{"formula": "BaSiP₂", "sg": "C2/c, No. 15", "case": "temperature: 600, bands: hse06, carriers: holes, doping: 19", "xc": "AMSET (r2SCAN's bands fitted to HSE06's, with spin-orbit coupling)", "AMSET-calculated hole mobility μh at 600 K [cm²/Vs]": 1, "μh (AMSET, 600 K, second-best axis) [cm²/Vs]": 2, "fraction of hole scattering due to polar phonons in the pure crystal at 600 K [%]": 98, "inverse hole lifetime due to polar phonons in the impurity-free crystal at 600 K [per ps]": 521.1, "μh (p = 10¹⁹ cm⁻³, 600 K, AMSET) [cm²/Vs]": 2, "electrical conductivity σ computed with AMSET for 10¹⁹ cm⁻³ hole doping at 600 K [S/cm]": 3}
{"formula": "Pb₂OSe", "sg": "C2/c, No. 15", "xc": "DFT (r2SCAN)", "mass density [g cm⁻³]": 8.53, "decomposition energy ΔEd (compound minus competing phases) [meV per atom]": 47, "E_coh [eV atom⁻¹]": 3.67}
{"formula": "ordered Hf₀.₂₅Ti₀.₇₅", "sg": "P6₃/mmc, No. 194", "xc": "DFT (r2SCAN)", "volume [A^3/atom]": 18.6}
{"formula": "InGeSe₃", "sg": "P3̄1m, No. 162", "xc": "r2SCAN, on the structure from HSE06, of the electrons alone, at long wavelengths", "refractive index n (r2SCAN)": 2.621, "r2SCAN birefringence": 0.898}
{"formula": "CsBa2Bi2O7", "sg": "I4/mmm", "xc": "r2SCAN, with independent particles", "film k at 365 nm": 0.51, "refractive index n of the film at 365 nm": 2.08}
{"formula": "Mo₅B₆", "sg": "Cmmm, No. 65", "xc": "DFT (r2SCAN)", "bulk modulus K [GPa]": 324}
{"formula": "Ti₃SiO₈", "sg": "P4̄3m, No. 215", "xc": "DFT (r2SCAN)", "mass density [g cm⁻³]": 4.59, "decomposition energy ΔEd (compound minus competing phases) [meV per atom]": 166, "E_coh [eV atom⁻¹]": 6.54}
{"formula": "Li6Si2O7", "sg": "P-421m", "xc": "at 0 K, r2SCAN", "maximum clamped Pockels coefficient r^S [pm/V]": 0.11, "maximum clamped EO figure of merit n³r/εr (εr in the field direction) [pm/V]": 0.06, "clamped n³r along the optimal direction [pm/V]": 0.452}